gas-phase reaction Ru(acac)2(CO)2 + C6H5OH → Ru(OC6H5)(acac)(CO)2 + Hacac, second reactant: a molecular model of a phenolic hydroxyl; surface modeled: an oxidised carbon mask, or a resist; Hacac: acetylacetone (enol), acac: acetylacetonate by transition-state theory with Eckart tunneling on PW6B95-D3(BJ)//ωB97X-D3(BJ) (remark: not checked against measurements; in ωB97M-V at 300 °C it's limited by the products' separation, so only an upper bound; the new group bends back onto the metal, which a surface may not allow) => log10 rate constant (cm3 molecule-1 s-1, 100 °C, high-P limit) -24.1, log10 rate constant (cm3 molecule-1 s-1, 200 °C, high-P limit) -20.9, log10 rate constant (cm3 molecule-1 s-1, 300 °C, high-P limit) -18.8, log10 rate constant (cm3 molecule-1 s-1, 400 °C, high-P limit) -17.6